Calculated properties

compound, theory, interfacial energy σ [J m⁻²]
TiSi2/AlGaAs2(110) contact, r²SCAN, 1.20
In/Ga2AsP(110) contact, r²SCAN, 0.32
HfN/β-Ga2O3(-201) contact, r²SCAN, -2.56
NiSi/ZnS(110) contact, r²SCAN, 1.60